DFT results

* LaRhNiSnAs [No. 129]: r2SCAN+rVV10 formation enthalpy -0.89 eV per atom
* Mg14GaSn [No. 123], neutral Ga antisite on the Mg site (site 4 of 5), relative to the pure elements, supercell of 32 atoms: SevenNet-l3i5 (machine-learned potential) defect formation energy -0.17 eV
* tetragonal SiS2 [I-42d], Ir substituting for Si, 1 in 8: DFT-r2SCAN unit cell dimension a 5.602 Å, c lattice constant 8.618 Å, ⟨dNN⟩ (dopant site, 4-fold coordination) 2.243 Å, ΔV/V (per-atom volumes) 1.201 %
* Nb2WSi3C6 [No. 156], Ge on the C site (site 1 of 6), 1/24 substitution: DFT-HSE06 substitution energy E_sub 3.46 eV
* K2IBr3 [C2/m]: DFT-r2SCAN formation enthalpy -1.47 eV per atom
* Hf3O [No. 182], F on the O site, 1/6 substitution: DFT-r2SCAN DOS near EF (about ±0.4 eV) 0.493 states/eV per atom
* MoRuGe2 [No. 4]: LAK (remark: doubtful: it includes the strain energy of another functional's geometry) mixing enthalpy with respect to P213 RuGe and P213 MoGe 35.87 meV/atom
* YMn2Al2C [No. 123], neutral vacancy on the Mn sublattice, relative to the pure elements, supercell of 24 atoms: PET-OMat-S (machine-learned potential) defect formation energy 1.88 eV
* Ag5In4 [No. 2], (010) surface, film thickness 9.1 Å: DFT (LDA) (remark: doubtful: it includes the strain energy of another functional's geometry) surface formation energy 0.88 J/m^2
* monocalcium silicate (CaSiO3) [No. 63]: DFT-PBEsol bulk modulus B0 202 GPa; vs experiment: CaSiO3 (perovskite, Pm-3m): bulk modulus 246 GPa (298 K, extrapolated to zero pressure (unquenchable phase), K0' fixed at 4, XRD compression)
* BaIn6AlGa [No. 99]: DFT-PBEsol mass per unit volume 6.636 g/cm3, nearest-neighbor distance averaged over all atoms 2.956 Å, unit cell dimension a 4.608 Å, c lattice constant 10.88 Å, average distance d_avg from Ga to the 5 nearest atoms 2.814 Å, average distance d_avg from Al to the 5 nearest atoms 2.800 Å
* Nb5CrMn4 [No. 123], (110) surface, film thickness 6.4 Å: HSE12 vacuum work function 4.52 eV
* Hf4Zr4C4N [No. 12]: PET-MAD-S 1.6 (machine-learned potential) Voigt–Reuss–Hill shear modulus 105.8 GPa, Young's modulus (Voigt–Reuss–Hill average) 253.4 GPa, highest zone-center phonon frequency of the computed cell 625.0 cm⁻¹, mixing enthalpy with respect to R-3m Hf8C4N and R-3m Zr8C4N -2.541 meV/atom, Voigt-Reuss-Hill Poisson ratio ν_VRH 0.198, polycrystalline longitudinal sound velocity 5.454 km s⁻¹
* In2BSb3 [No. 119], (100) surface, film thickness 6.4 Å: DFT-r2SCAN nearest-neighbor distance averaged over all atoms 2.574 Å, film thickness measured between the outermost atomic centers 5.202 Å, minimum interatomic distance 2.246 Å
* Sr2Pd3P3 [No. 71], Ba on the Sr site (next to 6 P and 8 Pd), 1/8 substitution: vdW-DF-cx DOS near EF (about ±0.4 eV) 0.375 states/eV per atom
* Y2SSeH2 [No. 164], neutral Se antisite on the S site, cell size N_atoms = 54: DFT-HSE06 average outward movement of the atoms coordinating the defect site 0.025 Å, largest atomic shift in the host crystal 0.039 Å